Computed values

* adsorbed H atom on the Si-terminated Mo3Si(110) surface precovered with 4.4 Cl atoms/nm², in-plane cell area 1.35 nm²: rev-vdW-DF2 net Bader charge on the adsorbate -0.29 e, work function change on adsorption 0.01 eV, highest harmonic wavenumber of the adsorbate 1750 cm-1
* Si2H6 on Cl-precovered Ru(0001) (5.9 Cl/nm²), in-plane cell area 1.02 nm²: rev-vdW-DF2 (remark: an adsorbate has partly split; it may split as it lands) net Bader charge on the adsorbate 0.58 e, work function change on adsorption 0.27 eV, highest harmonic wavenumber of the adsorbate 2167 cm-1
* CO on freestanding 1L-MoSe2, not dissociated, surface concentration 0.66E14 cm-2: r²SCAN+rVV10 net Bader charge on the adsorbate -0.01 e, vacuum level shift on adsorption -0.01 eV
* Al(C2H5)3 adsorbed on (110)-oriented, Al/Rh-terminated RhAl after prior adsorption of 3.0 CH2CHCH2 per nm², in-plane cell area 1.01 nm²: rev-vdW-DF2 (remark: it may split as it lands) net Bader charge on the adsorbate -0.16 e, work function change on adsorption 0.61 eV, highest harmonic wavenumber of the adsorbate 3004 cm-1
* HNMe2 adsorbed on fluorinated monoclinic ZrO2(001), with 7.5 bridging F per nm², not dissociated, surface concentration 0.93E14 cm-2: r²SCAN+rVV10 net Bader charge on the adsorbate 0.12 e, vacuum level shift on adsorption -0.81 eV
* O3 adsorbed on a fluorinated anatase TiO2(001) surface with 4.7 F per nm² in terminal (singly coordinated) sites, not dissociated, surface concentration 0.78E14 cm-2: r²SCAN+rVV10 (remark: the real surface's reconstruction is left out) net Bader charge on the adsorbate -0.01 e, vacuum level shift on adsorption -0.40 eV
* hexafluorobutadiene adsorbed on bare MgO(100), not dissociated, surface concentration 0.71E14 cm-2: r²SCAN+rVV10 (remark: at best metastable, as a reacted form is lower in r2SCAN+rVV10) net Bader charge on the adsorbate -0.43 e, vacuum level shift on adsorption 0.94 eV
* CH3CH2I on Cl-precovered Rh(111) (6.0 Cl/nm²), in-plane cell area 1.01 nm²: rev-vdW-DF2 net Bader charge on the adsorbate 0.29 e, work function change on adsorption -0.79 eV, highest harmonic wavenumber of the adsorbate 3076 cm-1
* ZrCl4 adsorbed on bare Cu(110), coverage 0.93 per nm², intact: r²SCAN+rVV10 net Bader charge on the adsorbate -0.47 e, work function change on adsorption 0.19 eV
* CH3O adsorbed on the Mo(321) surface precovered with 3.0 × 10^14 (CH3)3CN/cm², in-plane cell area 1.67 nm²: rev-vdW-DF2 (remark: the layer has a lower arrangement that the search missed; the search may have missed a lower arrangement of the layer) net Bader charge on the adsorbate -0.62 e, work function change on adsorption -0.08 eV, highest harmonic wavenumber of the adsorbate 2975 cm-1
* Al(Me-amd)Cl adsorbed on Al/Ru-terminated RuAl(110), Me-amd: N,N'-dimethylacetamidinate: rev-vdW-DF2 net Bader charge on the adsorbate 0.54 e, work function change on adsorption (one adsorbate per 1.01 nm²) -0.62 eV, highest harmonic wavenumber of the adsorbate 3047 cm-1
* CH3C(O)CHC(CH2)O adsorbed on Si-terminated IrSi(011) (axes b < a < c) precovered with 2.5 OH per nm², in-plane cell area 1.57 nm²: rev-vdW-DF2 net Bader charge on the adsorbate -2.14 e, work function change on adsorption -0.09 eV, highest harmonic wavenumber of the adsorbate 3053 cm-1
* CO/F-covered GaN(0001), 3 F per 4 top Ga, not dissociated, surface concentration 0.95E14 cm-2: r²SCAN+rVV10 (remark: the slab has an unscreened polarization field) net Bader charge on the adsorbate 0.12 e, vacuum level shift on adsorption -0.28 eV
* TaCl5 adsorbed on the hydroxylated (10-10) surface of wurtzite ZnO carrying 3.0 terminal OH, 3.0 bridging OH and 3.0 H2O per nm², not dissociated, surface concentration 0.75E14 cm-2: r²SCAN+rVV10 (remark: a bond of the surface opens) net Bader charge on the adsorbate -0.43 e, vacuum level shift on adsorption 1.44 eV
* OH adsorbed on a (111) iridium surface already carrying 1.9 acetylacetonate groups per square nanometer, 1.61 nm² cell, acac: acetylacetonate: rev-vdW-DF2 net Bader charge on the adsorbate -0.44 e, work function change on adsorption 0.08 eV, highest harmonic wavenumber of the adsorbate 3553 cm-1
* adsorbed Si2Cl6 on tetragonal MoSi2(112) (Si termination, 4.8 Br/nm² preadsorbed), in-plane cell area 1.24 nm²: rev-vdW-DF2 net Bader charge on the adsorbate -0.01 e, work function change on adsorption 0.01 eV, highest harmonic wavenumber of the adsorbate 594 cm-1
* CHF3 adsorbed on bare TiN(111), ending in Ti, coverage 1.08 per nm², intact: r²SCAN+rVV10 (remark: the slab's magnetism is unchecked; the slab's magnetism is probably much exaggerated) net Bader charge on the adsorbate -0.09 e, work function change on adsorption -0.29 eV, magnitude of the adsorbate's Hirshfeld spin moment 0.10 μB
* CCCC(C)O adsorbed on Al/Cu-terminated η2-CuAl(001) (axes b < c < a): rev-vdW-DF2 (remark: the surface itself rearranges) net Bader charge on the adsorbate -3.65 e, work function change on adsorption (one adsorbate per 1.23 nm²) 0.75 eV, highest harmonic wavenumber of the adsorbate 1758 cm-1
* Al(CH3)2 adsorbed on Al/Ir-terminated IrAl(110) precovered with 15.6 Ir per nm², 1.02 nm² cell: rev-vdW-DF2 (remark: an adsorbed state may be short-lived) net Bader charge on the adsorbate 1.16 e, work function change on adsorption -0.61 eV, highest harmonic wavenumber of the adsorbate 3020 cm-1
* CH3 adsorbed on Si-terminated C54-TiSi2(111) precovered with 10.3 CH3 per nm², in-plane cell area 1.36 nm²: rev-vdW-DF2 (remark: the surface itself rearranges; the layer rearranges into a lower form than its reference; the layer has a lower arrangement that the search missed; may include a further rebuilding of the surface) net Bader charge on the adsorbate -0.70 e, work function change on adsorption -0.03 eV, highest harmonic wavenumber of the adsorbate 3084 cm-1
* N2O on α-cristobalite SiO2 (101) with 4.9 F per square nanometre, not dissociated, surface concentration 0.61E14 cm-2: r²SCAN+rVV10 net Bader charge on the adsorbate 0.00 e, vacuum level shift on adsorption -0.02 eV
* Mo(NH3)(PF3)3(ads) on β-Mo2N(001) (Mo/N-term.): rev-vdW-DF2 (remark: some starts fell apart, so it may be short-lived) net Bader charge on the adsorbate -0.84 e, work function change on adsorption (one adsorbate per 1.62 nm²) 0.64 eV, highest harmonic wavenumber of the adsorbate 3407 cm-1
* W(CO)6 adsorbed on bare bixbyite Y2O3(111), coverage 0.52 per nm², intact: r²SCAN+rVV10 net Bader charge on the adsorbate -0.36 e, vacuum level shift on adsorption 0.33 eV
* Al(dmap)(CH3)2 adsorbed on Al/Ni-terminated NiAl(110) precovered with 2.4 dmap per nm², 1.64 nm² cell, dmap: 1-dimethylamino-2-propoxide: rev-vdW-DF2 (remark: the layer has a lower arrangement that the search missed) net Bader charge on the adsorbate -0.01 e, work function change on adsorption -0.19 eV, highest harmonic wavenumber of the adsorbate 3057 cm-1